Computed values

monoclinic Pb2Ti3O8 (space group No. 12), F replacing O, Wyckoff site 8j, x = 0.09, y = 0.23, z = 0.89, optimal growth conditions for forming the defect
functional: r2SCAN+rVV10 with HSE06 band edges
remark: further charges may be stable
formation energy at the VBM for charge state +1: -1.63 eV

Ba3P6O6N8 (space group P-3), O on N's site, site 6g at 0.02 0.33 0.4, in equilibrium with the phases into which the crystal would decompose
functional: r2SCAN with HSE06 band edges
formation energy at the VBM for charge state +1: -1.46 eV
formation energy at the VBM for charge state 0: 2.48 eV
formation energy at the VBM for charge state -1: 5.36 eV

monoclinic ScWN3 (space group No. 11), N vacancy, Wyckoff position 2e at (0.78, 0.25, 0.76), chemical potentials fixed by the host's decomposition products
functional: r2SCAN with HSE06 band edges
remark: further charges may be stable
formation energy at the VBM for charge state +3: -2.50 eV
formation energy at the VBM for charge state +2: -0.89 eV
formation energy at the VBM for charge state +1: 1.02 eV

wurtzite MgTe, Sc replacing Mg, at the chemical potential limit most favorable to the defect
functional: r2SCAN+rVV10 with HSE06 band edges
formation energy at the VBM for charge state +1: -1.07 eV
formation energy at the VBM for charge state 0: 1.38 eV
formation energy at the VBM for charge state -1: 4.87 eV
formation energy at the VBM for charge state -2: 8.52 eV

orthorhombic Nb2Pd3Se8 (space group No. 55), H in an interstitial position, at the chemical potential limit most favorable to the defect
functional: r2SCAN with HSE06 band edges
formation energy at the VBM for charge state +1: 0.63 eV
formation energy at the VBM for charge state 0: 1.51 eV
formation energy at the VBM for charge state -1: 2.63 eV

orthorhombic LiCl·H2O (space group No. 63), antisite Cl on the O sublattice, at the chemical potential limit most favorable to the defect
functional: r2SCAN with HSE06 band edges
formation energy at the VBM for charge state +1: -0.31 eV
formation energy at the VBM for charge state -1: 6.38 eV

triclinic K2ZnSb(SH)S3 (space group No. 2), Cl replacing S, 2i site at (0.01, 0.8, 0.29), in equilibrium with the host's decomposition products
functional: r2SCAN with HSE06 band edges
formation energy at the VBM for charge state +1: -0.17 eV
formation energy at the VBM for charge state 0: 1.76 eV
formation energy at the VBM for charge state -1: 4.09 eV

monoclinic ordered Sr0.2Ca0.8O (space group No. 12), La replacing Sr, at the chemical potential limit most favorable to the defect
functional: r2SCAN with HSE06 band edges
remark: further charges may be stable
formation energy at the VBM for charge state +1: -3.95 eV

orthorhombic Zr3O3N2 (space group No. 63), Zr self-interstitial, at the chemical potential limit most favorable to the defect
functional: r2SCAN with HSE06 band edges
remark: further charges may be stable
formation energy at the VBM for charge state +4: -7.27 eV
formation energy at the VBM for charge state +3: -4.73 eV
formation energy at the VBM for charge state +2: -1.85 eV
formation energy at the VBM for charge state +1: 1.06 eV
formation energy at the VBM for charge state 0: 4.25 eV

Be2PN3 (space group Cmc21), interstitial N, in the growth that favours it most
functional: r2SCAN with HSE06 band edges
formation energy at the VBM for charge state +4: 3.71 eV
formation energy at the VBM for charge state +3: 3.82 eV
formation energy at the VBM for charge state +2: 3.69 eV
formation energy at the VBM for charge state +1: 5.39 eV
formation energy at the VBM for charge state 0: 7.12 eV
formation energy at the VBM for charge state -1: 9.77 eV

tetragonal ordered GaSb0.75As0.25 (space group No. 121), antisite Sb on the Ga sublattice, at the chemical potential limit most favorable to the defect
functional: r2SCAN+rVV10 with HSE06 band edges
formation energy at the VBM for charge state +2: 0.90 eV
formation energy at the VBM for charge state +1: 1.19 eV
formation energy at the VBM for charge state 0: 1.82 eV
formation energy at the VBM for charge state -1: 2.97 eV
formation energy at the VBM for charge state -2: 3.90 eV

tetragonal Ba2YTaO6 (space group No. 87), Tm replacing Y, at the chemical potential limit most favorable to the defect
functional: r2SCAN with HSE06 band edges
remark: further charges may be stable
formation energy at the VBM for charge state 0: 0.10 eV

monoclinic Ag2CdSiTeSe3 (space group No. 8), Ni replacing Cd, at the chemical potential limit most favorable to the defect
functional: r2SCAN+rVV10 with HSE06 band edges
formation energy at the VBM for charge state +1: 0.94 eV
formation energy at the VBM for charge state 0: 0.71 eV
formation energy at the VBM for charge state -1: 1.52 eV
formation energy at the VBM for charge state -2: 3.52 eV

monoclinic ZnTi(BO3)2 (space group No. 14), Zn vacancy, at the chemical potential limit most favorable to the defect
functional: r2SCAN with HSE06 band edges
formation energy at the VBM for charge state +2: 2.25 eV
formation energy at the VBM for charge state +1: 2.94 eV
formation energy at the VBM for charge state -1: 4.96 eV
formation energy at the VBM for charge state -2: 6.11 eV

cubic Bi3Al5O12 (space group No. 230), Cl replacing O, at the chemical potential limit most favorable to the defect
functional: r2SCAN with HSE06 band edges
formation energy at the VBM for charge state +1: 1.42 eV
formation energy at the VBM for charge state -1: 8.56 eV

rhombohedral Ga3O3(PO4) (space group No. 160), F replacing O, 9b (0.21 0.79 0.77), allowed μi giving the lowest defect E_form
functional: r2SCAN with HSE06 band edges
formation energy at the VBM for charge state +1: -2.90 eV
formation energy at the VBM for charge state 0: 1.96 eV
formation energy at the VBM for charge state -1: 6.82 eV